Ba3Al6Si2O16 [C2] by DFT-r2SCAN → formation energy ΔEcp relative to the most competing phases 37 meV atom⁻¹
Sc2NiIn [Fm-3m, cubic], start: r²SCAN by G0W0 from r2SCAN → hot-electron lifetime at 2 eV (G0W0) 4.5 fs, inelastic mean free path (IMFP) of 2 eV electrons from G₀W₀ 1.5 nm, G0W0 hole lifetime at 2 eV 2.9 fs, G0W0 hole inelastic mean free path at 2 eV 0.4 nm, inelastic mean free path (IMFP) of 5 eV electrons from G₀W₀ 0.5 nm
Li2BeSnTe4 [I-4], gap: HSE06, wavelength: 248, period: 100, width: 30, height: 180 by Meep, on r2SCAN+rVV10 with the gap of HSE06 → 248 nm extinction ratio as a wire-grid polarizer 58.8 dB, 248 nm transmittance as a wire-grid polarizer 34 %
NdSbTe4 [P4/nmm] by DFT-r2SCAN → plasma energy along the a direction 8.13 eV, plasma frequency ωp along b 8.13 eV, plasma frequency for light polarized along c 0.57 eV, r2SCAN plasma frequency anisotropy ωp,max − ωp,min 7.55 eV